compound, space group, system, theory, lowest zone-centre optic mode frequency (negative when imaginary) [1/cm]
AgHg2BSe4, I-4, +0.8% biaxial strain in the (001) plane, MACE-MPA-0 (machine-learned potential), 23.81
Sr2CuN2, I4/mmm, -, PET-MAD-S 1.6 (machine-learned potential), 114.3